Simulation summary

formula  space group  system  functional  remark  result
amorphous gallium zinc oxide with an atomic Ga:Zn ratio of 2:1  -  O vacancy with one H 3.6 Å away (charge 0; as H on metal; the missing O was bonded to 2 Ga and 1 Zn; the metals nearest to the vacant site are Ga at 1.6 Å, Ga at 1.8 Å, Zn at 2.1 Å, Ga at 3.2 Å and Ga at 3.3 Å)  HSE06 on r2SCAN geometries  not checked against measurements; a learned potential made the glass; this form is never the stable one in HSE06  standard deviation of the full EPR spectrum due to In, Ga and H hyperfine splittings 53.4 mT; standard deviation σ of the entire In, Ga and H hyperfine pattern in ESR after removing the nucleus with the largest contribution 32.3 mT; unpaired-spin participation ratio relative to the cell size (about 170 atoms) 0.043
heavily Mo-doped ZnO (P6₃mc) at a doping level of 5.9×10²⁰ cm⁻³ (1.39% of Zn replaced)  -  periodic dopant array, charge state q = 0, cell fixed to the undoped r2SCAN lattice, local symmetry 3m, no SOC  TASK on r2SCAN geometries  not checked against measurements  average energy above E_V of the second-lowest minority-spin Mo d-derived level in the CB 4.75 eV; band bottom of the second-lowest minority spin Mo d resonance in the conduction band relative to E_V 4.55 eV; E_top of the second-lowest minority-spin Mo-d resonance in the conduction band, relative to the valence-band maximum 5.15 eV; electron occupancy of the next-to-lowest minority-spin Mo d level lying in the conduction band 0.0 %; Mo share of the second-lowest minority-spin Mo d level in the conduction band 47 %
SiO2(101)-supported Au_4 (α-cristobalite phase, 2.4 –OSiMe3 and 2.4 –OH per nm² of surface)  -  lowest in energy among the flat-lying isomers  r2SCAN+rVV10  may include a change of the surface itself; an atom lies within the surface; the flat form isn't level  d_min(Au-Au) in the cluster 2.52 Å; d_min to surface H 2.03 Å; cluster net charge from Bader analysis -0.08 e; cluster net spin magnetic moment from Hirshfeld analysis 0.0 μB; energy to detach the cluster from the support with its shape held frozen (positive if bound) 2.27 eV
amorphous InGaZnO4 of low density (4.75 g/cm³)  -  Ga atom (bonded to 4 O; 3.82 Å from the defect) at an O vacancy (charge +2; the missing O was bonded to 1 In, 1 Ga and 2 Zn; nearest metals Zn at 1.9 Å, Ga at 2.2 Å, In at 2.6 Å, Zn at 2.7 Å and Zn at 3.0 Å)  HSE06 on r2SCAN geometries  such values missed their lab check; a learned potential made the glass; includes a lasting rearrangement of the glass  NQCC C_Q for Ga-71 -13.7 MHz
aqueous-phase oxidation of the Si-Si bond of SiH3-SiH3 (Si cluster model) by HO2⁻  -  1 extra explicit H2O, 1 M etchant, multistep oxidation  LC-ωPBE-D3(BJ)/SMD//B3LYP-D4  this method missed its lab check; with so few waters the separated reactants lie too high, so the etchant seems too reactive  free energy of the pre-reaction complex with respect to the isolated reactants at 25 °C 31.9 kJ/mol; G(intermediate) − G(separated reactants) with the bond still intact at 25 °C 16.5 kJ/mol; TS2 free energy at 25 °C referenced to infinitely separated reactants (Si-O bond making, Si-Si and O-O bond breaking) 60.9 kJ/mol; Gibbs energy ΔG of the post-reactive complex relative to the reactants at infinite separation (25 °C) -495.1 kJ/mol
amorphous gallium zinc oxide with an atomic Ga:Zn ratio of 1:1  -  O atom (bonded to 2 Ga and 2 Zn; 3.38 Å from the defect) at an O vacancy (charge 0; the missing O was bonded to 1 Ga and 2 Zn; nearest metals Ga at 1.5 Å, Zn at 1.8 Å, Zn at 2.1 Å, Ga at 2.8 Å and Ga at 3.3 Å)  HSE06 on r2SCAN geometries  such values missed their lab check; a learned potential made the glass  ¹⁷O NMR quadrupolar coupling parameter C_Q -4.34 MHz
a single Ta adatom at an A step (with a square microfacet) of Pt(111)  -  -  transition-state theory on RPBE with PBEsol's prefactor  the same calculation in r2SCAN+rVV10 missed its lab check on barriers; the adatom is metastable, as it's lower once it enters or rearranges the surface; only a scale, as the barrier is under 3 kT  terrace site-to-site jump frequency per path at 100 °C 2.2e+11 s⁻¹; terrace site-to-site jump frequency per path at 250 °C 4.7e+11 s⁻¹; terrace site-to-site jump frequency per path at 400 °C 7.2e+11 s⁻¹
AlN (aluminum nitride)  -  Y–vacancy defect pair (Y_Al–V_Al), charge -1, spin 1, about Cs symmetry, nucleus: Al with 4 N at 1.86 to 1.90 Å, 1.86 Å from the atom with the most spin, mean of 2 alike  r2SCAN on HSE06 geometries  -  integrated spin magnetization in the atom's Voronoi volume -0.001 electrons
CoCp2 adsorbed on bare GaAs(110)  -  0.74 intact molecules per nm²  r2SCAN+rVV10  this method missed its lab check  adsorption energy, negative when adsorption is favourable -1.04 eV
ordered Hf0.5Zr0.5O2  Pc  La–N defect pair (La_Zr–N_O), polar orthorhombic phase, Hf and Zr in alternate (001) planes, charge 0, on the O site with 2 Zr at 2.04 to 2.16 Å and 1 Hf at 2.13 Å, atom: N with 1 O at 1.54 Å, 2 Zr at 2.12 to 2.82 Å, 1 Hf at 2.14 Å and 1 La at 2.44 Å, part of the defect  HSE06 ΔSCF on r2SCAN geometries  such values missed their lab check  N 1s core-level binding energy shift relative to substitutional N on the O site in charge state -1 2.81 eV
adsorbed Cl atom on the Si-terminated NiSi2(111) surface precovered with 7.8 H atoms/nm²  -  A = 1.15 nm²  RPBE//rev-vdW-DF2  the same calculation in rev-vdW-DF2 missed its lab check on clean surfaces  surface binding energy of the adsorbate, E_b (negative if bound) -2.70 eV; change in adsorbate binding energy from the clean surface (positive = weakened, negative = strengthened) 0.51 eV
m-zirconium dioxide  -  Nb–O defect pair (Nb_Zr–O_i), charge -2, spin 1/2, about C1 symmetry, nucleus: Nb with 8 O at 2.04 to 2.39 Å, part of the defect and with the most spin  DD-PBE0 on HSE06 geometries  -  integrated spin magnetization in the atom's Voronoi volume 0.769 electrons